Calculated properties

1. Sb<sub>2</sub>S<sub>3</sub> (space group #166): HSE06+SOC Seebeck coefficient S of the undoped material at room temperature -488 uV/K
2. ordered Mg<sub>0.2</sub>Cd<sub>0.8</sub>Te (space group #160): HSE06+SOC c-axis Seebeck coefficient α<sub>c</sub> (undoped, T = 900 K) -725 uV/K